Simulation summary

| Formula | Space group | System | Theory | Result |
|---|---|---|---|---|
| Mg2Ti3GaO8 | R-3m | on the lattice of Mg2Al3GaO8 | DFT (PBEsol) | D(E) averaged from about 0.4 eV below to about 0.4 eV above E_F 0.439 states/eV per atom |
| RuIr3O8 | Immm | -3% biaxial strain in the (100) plane, other dimensions held | vdW-DF | D(E) averaged from about 0.4 eV below to about 0.4 eV above E_F 0.471 states/eV per atom; ΔE vs. the undeformed cell 35.52 meV atom⁻¹; mean biaxial stress (tension positive) -18.29 GPa |
| FeCoRuGe | P3m1 | P3m1 order with 67% unlike pairs | r2SCAN meta-GGA | D(E) averaged from about 0.4 eV below to about 0.4 eV above E_F 0.276 states/eV per atom; spin polarization P close to the Fermi level 55.28 %; largest on-site spin moment 3.181 μB; total energy with respect to the P3m1 configuration with 33% unlike-atom pairs 2.011 meV atom⁻¹ |
| Zr3Ge4 | Cmcm | +2% biaxial strain in the (100) plane | r2SCAN meta-GGA | D(E) averaged from about 0.4 eV below to about 0.4 eV above E_F 0.401 states/eV per atom; ΔE vs. the undeformed cell 8.947 meV atom⁻¹; mean biaxial stress (tension positive) 3.781 GPa |